Simulation summary

Within r²SCAN, hexagonal Th3Ni5 intermetallic (P-62m) is found to have a R at λ = 450 nm of 54 %, a R at λ = 550 nm of 56 %, a R at λ = 633 nm of 53 % and a R at λ = 650 nm of 53 %.
orthorhombic MgIr3Al2 intermetallic (Cmmm) was studied in r²SCAN, where its R at λ = 450 nm equals 44 %, its R at λ = 550 nm equals 45 %, its R at λ = 633 nm equals 45 % and its R at λ = 650 nm equals 45 %.
Within r²SCAN, TiCuGe (Pnma) is found to have a R at λ = 450 nm of 46 %, a R at λ = 550 nm of 48 %, a R at λ = 633 nm of 50 % and a R at λ = 650 nm of 51 %.
Ca2MgZn4In3 (P-4m2) was studied in r²SCAN, where its R at λ = 450 nm equals 55 %, its R at λ = 550 nm equals 60 %, its R at λ = 633 nm equals 54 % and its R at λ = 650 nm equals 52 %.
monoclinic Mg2Au3Al2 intermetallic (C2/m) was studied in r²SCAN, where its R at λ = 450 nm equals 68 %, its R at λ = 550 nm equals 65 %, its R at λ = 633 nm equals 66 % and its R at λ = 650 nm equals 67 %.
Within r²SCAN, B11 ZrAg (P4/nmm) is found to have a R at λ = 450 nm of 65 %, a R at λ = 550 nm of 55 %, a R at λ = 633 nm of 56 % and a R at λ = 650 nm of 56 %.
Within r²SCAN, hexagonal Zr5Sn3O (zirconium tin oxide) (P6_3/mcm) is found to have a R at λ = 450 nm of 47 %, a R at λ = 550 nm of 47 %, a R at λ = 633 nm of 50 % and a R at λ = 650 nm of 49 %.
Within r²SCAN, orthorhombic Ba3PtAu intermetallic (Cmmm) is found to have a R at λ = 450 nm of 16 %, a R at λ = 550 nm of 44 %, a R at λ = 633 nm of 51 % and a R at λ = 650 nm of 52 %.
tetragonal Mg6Pd2Au intermetallic (P4_2/mnm) was studied in r²SCAN, where its R at λ = 450 nm equals 67 %, its R at λ = 550 nm equals 75 %, its R at λ = 633 nm equals 77 % and its R at λ = 650 nm equals 78 %.
Within r²SCAN, monoclinic Ir3Te4S2 (C2/m) is found to have a R at λ = 450 nm of 49 %, a R at λ = 550 nm of 45 %, a R at λ = 633 nm of 45 % and a R at λ = 650 nm of 45 %.
hexagonal CaPt2 intermetallic (P6_3/mmc) was studied in r²SCAN, where its R at λ = 450 nm equals 50 %, its R at λ = 550 nm equals 52 %, its R at λ = 633 nm equals 59 % and its R at λ = 650 nm equals 60 %.
Within r²SCAN, monoclinic Ag2AuZn7 intermetallic (Cm) is found to have a R at λ = 450 nm of 70 %, a R at λ = 550 nm of 71 %, a R at λ = 633 nm of 72 % and a R at λ = 650 nm of 73 %.